crystal & system & functional & remark & Bader charge on the adsorbate (net, positive for electron loss) [e] & adsorption-induced work function change [eV] & absolute net spin population of the adsorbate from Hirshfeld analysis [μB] \\
\hline
atomic H adsorbed on bare cubic TaN(100), distorted & adsorbate loading of 0.65 per nm² & r2SCAN+rVV10 & distant slab atoms move, so it may depend on the cell's size; the thin slab distorts; the surface is metastable, as it has a lower form & -0.48 & 0.19 & 0.00 \\